Computed values

Q: What does HSE06 on r2SCAN+rVV10 geometries give for a free-standing (011) film of 8 cation layers cut from polar orthorhombic (Pca21) HfO2 (polar axis c, in-plane lattice relaxed, with areas as cut, with 1 × (OH⁻ added on the positive face and H⁺ added on the negative face) per 37 Å² cell) (remark: not checked against measurements; sensitive to the arrangement of H; the k-mesh can miss a band edge)?
A: The ionisation energy (polarization's positive face) is 7.87 eV, the ionisation energy (polarization's negative face) is 6.69 eV, the electron affinity (polarization's positive face) is 2.50 eV, the electron affinity (polarization's negative face) is 1.32 eV and the calculated band gap (counting any surface states) is 5.37 eV.

Task: estimate the HSE06 on r2SCAN+rVV10 geometries result for an unsupported (100) thin film of fluorite-structured CeO₂ (Fm-3m) with 5 cation layers (adsorbate-free) (remark: this method missed its lab check; the k-mesh can miss a band edge).
Answer: ionisation energy (from the bulk band edge, mean of both faces) 8.29 eV

Task: estimate the one-shot HSE06 on r2SCAN+rVV10 orbitals and geometries result for a vacuum-separated Hf₀.₅Zr₀.₅O₂ (011) slab containing 6 cation planes and constructed from the non-centrosymmetric orthorhombic structure (space group Pca2_1) (polar axis: c, ordering: alternate Hf and Zr planes, adsorbates per 37 Å²: 1 OH⁻ on positive face, 1 H⁺ on negative face) (remark: this method missed its lab check; sensitive to the arrangement of H; the k-mesh can miss a band edge).
Answer: ionisation energy (from the bulk band edge, polarization's positive face) 8.05 eV and ionisation energy (from the bulk band edge, polarization's negative face) 6.94 eV

Task: estimate the r2SCAN+rVV10 result for a free-standing (011) slab of monoclinic (P21/c) ZrO₂ with 7 cation layers (adsorbate-free) (remark: not checked against measurements; the k-mesh can miss a band edge).
Answer: ionisation energy (face with the higher vacuum level) 6.40 eV, ionisation energy (face with the lower vacuum level) 6.01 eV, electron affinity (face with the higher vacuum level) 2.47 eV, electron affinity (face with the lower vacuum level) 2.08 eV and calculated band gap (counting any surface states) 3.93 eV

Q: What does r2SCAN+rVV10 give for a free-standing brookite TiO₂ nanosheet with (111) faces and 2 cation layers (pristine surface, indexed using lattice parameters 9.2, 5.4 and 5.1 Å) (remark: the same calculation in HSE06 missed its lab check; the k-mesh can miss a band edge)?
A: The ionisation energy (from the bulk band edge, face with the higher vacuum level) is 7.42 eV and the ionisation energy (from the bulk band edge, face with the lower vacuum level) is 7.30 eV.

Q: What does r2SCAN+rVV10 give for a free-standing (0001) film of 7 cation layers cut from α (corundum, R-3c) Al2O3 (indexed on a 4.8 × 4.8 × 13.0 Å cell, 2×2 cell, bare, doped with 1 Y for Al per 78 Å² cell, dopants in the second cation layer) (remark: not checked against measurements; the k-mesh can miss a band edge)?
A: The ionisation energy (face near the dopants) is 6.33 eV, the ionisation energy (far face) is 6.53 eV, the electron affinity (face near the dopants) is 1.32 eV, the electron affinity (far face) is 1.51 eV and the calculated band gap (counting any surface states) is 5.02 eV.

Q: What does HSE06 on r2SCAN+rVV10 geometries give for a (101̄0) slab in vacuum with 4 cation layers cleaved from bulk wurtzite ZnO (space group P6_3mc) (adsorbate-free) (remark: not checked against measurements; the k-mesh can miss a band edge)?
A: The ionisation energy (mean of both faces) is 6.71 eV, the electron affinity (mean of both faces) is 4.21 eV and the calculated band gap (counting any surface states) is 2.50 eV.

Q: What does one-shot HSE06 on r2SCAN+rVV10 orbitals and geometries give for a freestanding (101)-oriented rutile GeO₂ (P42/mnm) film 6 cation layers thick (2×1 supercell, 1 H₂O adsorbed on each surface per 46 Å² cell) (remark: this method missed its lab check; sensitive to the arrangement of H; the k-mesh can miss a band edge)?
A: The ionisation energy (from the bulk band edge, mean of both faces) is 8.75 eV.